Calculated properties

compound	space group	functional	density [g/cm³]	energy above competing phases [meV/atom]	cohesive energy [eV/atom]	states at Fermi level [per eV per atom]
Sr2Cu6As5	I4/mmm	r²SCAN	6.68	13	3.64	0.24